{"compound": "SiF₄ on hydroxyl-covered monoclinic HfO₂ (1̄11) with μ1-OH, bridging OH and H₂O densities of 2.3, 2.3 and 2.3 nm⁻², respectively", "system": "coverage 0.76 per nm², intact", "method": "r2SCAN+rVV10", "remark": "a bond of the surface opens", "min. d(F–Hf), adsorbate F to surface Hf [Å]": 2.18, "min. d(Si–O), adsorbate Si to surface O [Å]": 1.80, "minimum H-bond length, surface O-H···F (H···acceptor distance) [Å]": 1.75, "maximum change in Si–F bond length upon adsorption [Å]": 0.232}